First-principles data

r2SCAN+U run on Li4 Ni3 O16 Sb2 Sn3 (Cm, no. 8) finished: volume = 11.0 Å³ per atom